Task: estimate the r2SCAN result for Ti6TaRe2 (#139).
Answer: E_f -0.16 eV per atom

Task: estimate the r2SCAN result for phi-Mn3Al10.
Answer: net magnetic moment μ 0.00 μB per atom